Fe2CoNi3 (space group Cmmm); MACE-MPA-0 (machine-learned potential); lowest zone-center optical phonon frequency (negative if imaginary): 153.2 cm⁻¹
VNbCSn (space group P-3m1), Zr_V, site fraction 1/8; r2SCAN; substitution energy: -0.63 eV
Sr2RuZnO6 (space group I4/m); HSE06; N(E) within ~0.4 eV of EF: 0.051 states/eV per atom; spin polarization P close to the Fermi level: 80.20 %; largest local spin magnetic moment μ_spin: 1.198 Bohr magnetons
ZrTiSe3Te (space group P3m1), Ga_Ti, site fraction 1/4; LDA; N(E) within ~0.4 eV of EF: 0.298 states/eV per atom
CuAl2O4 spinel; optPBE-vdW; total magnetization of the cell: 7.999 Bohr magnetons; largest local spin magnetic moment μ_spin: 0.633 Bohr magnetons
InGa5Al2N8 (space group P-4m2), neutral V_N (next to 1 Al, 2 Ga and 1 In), supercell size: 32 atoms; HSE06; theoretical widest gap in the density of states around EF: 3.066 eV; theoretical ε(lowest unoccupied) − ε(highest occupied): 0.000 eV
Al4CN2O (space group I-42m), P_C, site fraction 1/5; HSE06 (remark: doubtful); theoretical widest gap in the density of states around EF: 2.452 eV; total magnetization of the cell: 0.250 Bohr magnetons; largest local spin magnetic moment μ_spin: 0.004 Bohr magnetons
BaCuAs (space group P-6m2); r2SCAN; volume per atom: 25.0 Å³ per atom
Nb2Sn3S7Se3 (space group Cm), 2D form, thickness 1 layer; HISS; theoretical energy band gap: 0.54 eV
(110) VWPd4 surface (space group P4/mmm), d_slab = 7.7 Å; N12; workfunction: 4.30 eV
WC-type MoN (space group P-6m2), Na substituting for Mo, 1 in 27; r2SCAN; N(E) within ~0.4 eV of EF: 0.501 states/eV per atom
Nb4AlC2P (space group P-6m2); SevenNet-0 (machine-learned potential); enthalpy of formation: -0.68 eV/atom
(001) Y2CoAl4Ge2 surface (space group I4/mmm), d_slab = 9.7 Å; N12; N(E) within ~0.2 eV of EF: 0.595 states/eV per atom
BaRu2Ge2 (space group Fddd), neutral V_Ge, supercell size: 30 atoms; PBEsol; N(E) within ~0.4 eV of EF: 0.490 states/eV per atom
SrCa3Au4 (space group P4/mmm), neutral V_Ca (site 1 of 3), supercell size: 32 atoms; r2SCAN; average displacement of first-nearest-neighbor atoms away from the defect site: 0.147 Å; maximum host-atom displacement Δr_max: 0.231 Å
Na2PtSe2 (space group Cmc21), Li_Na (8-fold site), site fraction 1/12; r2SCAN; a-axis length: 3.706 Å; b: 10.63 Å; unit-cell parameter c: 11.37 Å; mean distance between the dopant and its 8 nearest neighbours: 3.059 Å; per-atom volume change ΔV/V0: -0.604 %
LaCu2Bi2S2O4 (space group I4/mmm); r2SCAN+D3(BJ); N(E) within ~0.4 eV of EF: 0.357 states/eV per atom
HfUN2 (space group P4/mmm); r2SCAN; bulk modulus: 261 GPa
BaZnSi (space group P63/mmc), Ga_Si, with 12.5% gallium; HISS; N(E) within ~0.4 eV of EF: 0.249 states/eV per atom
Pt4S3Se5, N substituting for Se (site 4 of 5) in a sheet, 20% N; LDA (remark: doubtful); workfunction: 5.29 eV
Rb2SrCr2O8 (space group R-3m); PET-OMAD-S (machine-learned potential); bulk modulus: 37 GPa
InAlSe3 (space group Cc), Ti_In, site fraction 1/6; r2SCAN+D3(BJ); total magnetization of the cell: 1 Bohr magnetons; largest local spin magnetic moment μ_spin: 0.840 Bohr magnetons
Cu6As2PS7 (space group Pm), two solute atoms far from each other; OFR2; N(E) within ~0.4 eV of EF: 0.326 states/eV per atom
(101) anatase TiO2 surface, d_slab = 3.5 Å; HSE12s; electron affinity: 4.02 eV; vs measured: TiO2 (anatase, I41/amd): electron affinity 3.9 eV